Simulation summary

InAl2GaAs2Sb2 (Pm) by RPBE (remark: doubtful: it includes the strain energy of another functional's geometry) -> energy relative to the composition-weighted average of InGa₃As₂Sb₂ and InAl₃As₂Sb₂ in their Pm forms 0.011 meV atom⁻¹
InAlGa₂As₂Sb₂ (Pm) by GGA-PBEsol -> energy relative to the composition-weighted average of InGa₃As₂Sb₂ and InAl₃As₂Sb₂ in their Pm forms 2.414 meV atom⁻¹